DFT results

Compound, Case, Method, Remark, Result
"free-standing HfO2 slab (parent phase: tetragonal P42/nmc, orientation: (001), cation layers: 12)", "Miller indices referred to a 3.6 × 3.6 × 5.2 Å cell, clean surface", r2SCAN+rVV10, not checked against measurements, "cation-plane spacing d(1–2), numbered from the outermost plane, mean of top and bottom 2.644 angstrom; cation-plane spacing d(2–3), numbered from the outermost plane, mean of top and bottom 2.598 angstrom; cation-plane spacing d(3–4), numbered from the outermost plane, mean of top and bottom 2.588 angstrom; cation-plane spacing d(4–5), numbered from the outermost plane, mean of top and bottom 2.583 angstrom; cation-plane spacing d(5–6), numbered from the outermost plane, mean of top and bottom 2.581 angstrom; cation-plane spacing d(6–7), numbered from the outermost plane, mean of top and bottom 2.581 angstrom"
"free-standing ZrO2 slab (parent phase: tetragonal P42/nmc, orientation: (001), cation layers: 6)", "symmetry-constrained bare slab at +3% biaxial strain, indexed to a 3.6 × 3.6 × 5.2 Å cell", r2SCAN+rVV10, not checked against measurements; keeps its phase only while its symmetry is held, "cation-plane spacing d(1–2), numbered from the outermost plane, mean of top and bottom 2.609 angstrom; cation-plane spacing d(2–3), numbered from the outermost plane, mean of top and bottom 2.600 angstrom; cation-plane spacing d(3–4), numbered from the outermost plane, mean of top and bottom 2.592 angstrom"
isolated slab with 6 metal-atom layers built from bulk P21/c Hf0.5Zr0.5O2 in the (010) orientation, "Hf/Zr in alternate layers, double-sided adsorption, 2 HF per side, cell area 27 Å²", r2SCAN+rVV10, not checked against measurements, "cation-plane spacing d(1–2), numbered from the outermost plane, mean of top and bottom 2.606 angstrom; cation-plane spacing d(2–3), numbered from the outermost plane, mean of top and bottom 2.609 angstrom; cation-plane spacing d(3–4), numbered from the outermost plane, mean of top and bottom 2.604 angstrom"
"brookite TiO2(100) (Pbca, free-standing slab, 6 cation layers)", "Miller indices based on a 9.2 × 5.4 × 5.1 Å unit cell, relaxed in-plane lattice constants, areas taken before relaxation, unpassivated", r2SCAN+rVV10, not checked against measurements, "cation-plane spacing d(1–2), numbered from the outermost plane, mean of top and bottom 2.228 angstrom; cation-plane spacing d(2–3), numbered from the outermost plane, mean of top and bottom 2.187 angstrom; cation-plane spacing d(3–4), numbered from the outermost plane, mean of top and bottom 2.293 angstrom"